Calculated properties

1. thermal ALD of W on W(110) from WH2Cp2, then chd, doses: 10 Pa for 2 s then 100 Pa for 10 s, with 5 s purges, chd: 1,3-cyclohexadiene: a mean-field microkinetic model on r2SCAN+rVV10//rev-vdW-DF2 (worse than guessing on published processes) (remark: this model missed its lab check; the precursor already loosens a ligand as it lands; the model has no sink for the precursor's carbon, so any that stays limits growth; no growth of W, with solid WC favoured; that may be false, as this functional puts deposition too far uphill) net W deposition per ALD cycle at 100 °C 0.00 atoms/nm²
2. 2H-WSe2 (P63/mmc) with Br on 1.56% of the Se sites (5.0×10²⁰ cm⁻³), bulk layered crystal, periodic array of neutral dopants, at the undoped r2SCAN+rVV10 lattice, no spin-orbit coupling: r2SCAN on r2SCAN+rVV10 geometries (remark: the same calculation in HSE06 missed its lab check) calculated band-gap change ΔEg for jellium electron doping of the pure host to the same carrier concentration -0.002 eV, electron effective mass from the plasma frequency (undoped host in jellium, same n) 0.561 mₑ, bare plasma energy of the jellium-doped host at the same electron density 1.11 eV
3. short-circuited TiN(001)/KNbO3(001)/TiN(001) heterostructure with KNbO3 in the tetragonal P4mm phase, 16 cation planes thick, ending in NbO2 below and KO above, rock-salt TiN strained to fit the film, started as one domain, polarized toward the top interface, polarity named as it started, planes counted from the interface that the polarization points away from: r2SCAN+rVV10 (remark: not checked against measurements; the electrode is strained by up to 6.0%; the film split into two opposed domains, so its polarization and field are only means) average Bader charge of the cations in cation plane 13 2.81 e, average Bader charge of the cations in cation plane 14 0.83 e, average Bader charge of the cations in cation plane 15 2.76 e, average Bader charge of the cations in cation plane 16 0.80 e
4. alpha-GaN, P-F pair (P_N–F_i), charge -1, Cs symmetry, local vibrational mode: the 4th highest of 9, mostly of atoms other than the defect's F, in a phonon gap: DFT-r2SCAN (remark: its lab check passed, but had no case like this; the structure may be metastable in r2SCAN) harmonic frequency ω 511 cm⁻¹, harmonic LVM frequency for ¹⁵N instead of ¹⁴N at one nitrogen located 2.40 Å from the defect fluorine 499 cm⁻¹
5. amorphous In-Ga mixed oxide with a molar In-to-Ga ratio of 1:1, O atom (bonded to 3 In; 2.99 Å from the defect) at interstitial H (charge +1; as a hydroxyl; nearest metals In at 2.5 Å, Ga at 2.7 Å, In at 2.7 Å, In at 2.8 Å and Ga at 2.9 Å): HSE06 on r2SCAN geometries (remark: such values missed their lab check; a learned potential made the glass) ¹⁷O QCC (C_Q) 4.67 MHz
6. anatase TiO2 in I41/amd, vacancy of Ti, net spin 2 μB at charge 0 and 1 μB at charge -1, in a metastable form at charge -1: DFT-HSE06 (remark: one charge is never the lowest (negative U); from an extrapolated curve; such values missed their lab check) relaxation energy in charge state -1, from the equilibrium geometry of charge state 0 1.89 eV, dimensionless Huang–Rhys coupling constant S for the defect relaxing in charge state -1 from its charge 0 geometry 41
7. gas-phase ligand exchange Ta((CH3)3CN)(N(CH3)2)3 + SiH(CH3)3 → TaH((CH3)3CN)(N(CH3)2)2 + Si(CH3)3(N(CH3)2): PBE0-D3(BJ)//ωB97X-D3(BJ) (remark: not checked against measurements) reaction enthalpy ΔHr (298 K) 36.7 kJ mol⁻¹
8. hydroxylated α-Al2O3(0001) surface (15.3 bridging OH nm⁻²), reaction O-H* + O-Co(C5H5)* → (O)2Co* + CpH (later ligand exchange; following O-H* + CoCp2 → O-Co(C5H5)* + CpH; the grafted Co is bonded to one O and two OH of the surface), lateral cell area of 1.37 nm²: r2SCAN+rVV10 (remark: this method missed its lab check on barriers; a spin crossing wasn't calculated; the path ends above the lowest product, and the step's own rise may be far lower; the reference surface isn't in its lowest form; the surface rearranged as it relaxed) energetic span δE, max(Ej − Ei) with state j after state i, desorption included 2.60 eV
9. TaN in P-62m, interstitial He (He_i), additional low-energy He_i geometry, neighbours Ta ×1 and N ×3, nearest pristine-lattice Ta site at 1.57 Å: RPBE on rescaled r2SCAN geometries (remark: not checked against measurements) ΔE without ZPE vs. the lowest-energy r2SCAN site (He next to 4 Ta and 6 N) -0.01 eV
10. reaction SiF4* → SiF3* + F* on Si-terminated IrSi(011) (axes b < a < c) precovered with 5.1 Cl per nm², lateral cell area: 1.57 nm²: harmonic transition-state theory on optB88-vdW//rev-vdW-DF2 (remark: the same calculation in rev-vdW-DF2 missed its lab check on clean surfaces' barriers; the layer rearranges into a higher form than its reference, and a lower one may exist) log10 of the forward rate coefficient in s⁻¹ at 200 °C -4.0, log10 of the forward rate coefficient in s⁻¹ at 300 °C -1.4, log10 of the forward rate coefficient in s⁻¹ at 400 °C 0.5, log₁₀(k_−1/s⁻¹), reverse step, per site with θ = 1 for each reacting adsorbate, T = 300 °C 1.1, log10(reaction probability per collision from the gas) at 300 °C, site blocking by the layer ignored -14.1
11. Ga-O bond cleavage by HF in aqueous solution in Ga(OH)2(H2O)-OZn(OH)(H2O)2 (a cluster model for In, Ga, Zn or Sn oxides such as IGZO or ITO), microsolvated by 3 extra waters, 1 mol/L etchant, metal binds the entering ligand first: LC-ωPBE-D3(BJ)/SMD//B3LYP-D4 (remark: this method missed its lab check; includes the metal's uptake of water; the metal may hold too few waters; forms with a further bridge, which can be much lower, were left out) Gibbs energy change ΔG for forming the prereaction complex from the separated reactants at 25 °C -31.2 kJ mol⁻¹, Gibbs free energy change at 25 °C from the separated reactants to transition state 1 (Ga-F bond-forming step) -2.0 kJ mol⁻¹, Gibbs free energy of TS2 (Ga–O bond cleavage) relative to the separated reactants at 25 °C 8.1 kJ mol⁻¹
12. bare Ru(0001) surface, Cr atom (bonded to 6 C, and to 3 Ru of the surface) of intact adsorbed Cr(CO)6, adsorption density 0.99 nm⁻²: r2SCAN ΔSCF on r2SCAN+rVV10 geometries (remark: its lab check passed, but had no case like this; its calibration, in a metal, may not carry over; at best metastable, as a reacted form is lower; less sure for a transition metal in a compound) EB(Cr 2p3/2) (EF = 0, calibrated to one experimental line) 574.29 eV